DFT results

When ordered LaAu2In0.5Ga1.5 in P-4m2, tetragonal is calculated with r²SCAN, the volume-normalized absorption cross section of a small nanosphere in water (400–700 nm) is 22 μm²/μm³ and the volume-normalized absorption cross section of a small nanosphere in water (700–1350 nm) is 6.0 μm²/μm³. We ran r²SCAN on InPtNd in P-62m, hexagonal and found that its volume-normalized absorption cross section of a small nanosphere in water (400–700 nm) is 15 μm²/μm³ and its volume-normalized absorption cross section of a small nanosphere in water (700–1350 nm) is 6.5 μm²/μm³. We ran r²SCAN on LaY2HfN4 in P2/m and found that its volume-normalized absorption cross section of a small nanosphere in water (400–700 nm) is 7.1 μm²/μm³ and its volume-normalized absorption cross section of a small nanosphere in water (700–1350 nm) is 28 μm²/μm³. When Bi2La2O7 in Fd-3m, cubic is calculated with r²SCAN, the volume-normalized absorption cross section of a small nanosphere in water (400–700 nm) is 4.4 μm²/μm³ and the volume-normalized absorption cross section of a small nanosphere in water (700–1350 nm) is 0.77 μm²/μm³. We ran r²SCAN on ZnFe in Pmma, orthorhombic and found that its volume-normalized absorption cross section of a small nanosphere in water (400–700 nm) is 14 μm²/μm³ and its volume-normalized absorption cross section of a small nanosphere in water (700–1350 nm) is 5.5 μm²/μm³. When Al5Zn3La2 in P-4m2, tetragonal is calculated with r²SCAN, the volume-normalized absorption cross section of a small nanosphere in water (400–700 nm) is 13 μm²/μm³ and the volume-normalized absorption cross section of a small nanosphere in water (700–1350 nm) is 3.7 μm²/μm³. When RhOsLa4Cl2 in P2/m, monoclinic is calculated with r2SCAN+rVV10, the volume-normalized absorption cross section of a small nanosphere in water (400–700 nm) is 11 μm²/μm³ and the volume-normalized absorption cross section of a small nanosphere in water (700–1350 nm) is 7.2 μm²/μm³. When Cu2SeCl2 in C2/c is calculated with r²SCAN, the volume-normalized absorption cross section of a small nanosphere in water (400–700 nm) is 27 μm²/μm³ and the volume-normalized absorption cross section of a small nanosphere in water (700–1350 nm) is 10 μm²/μm³.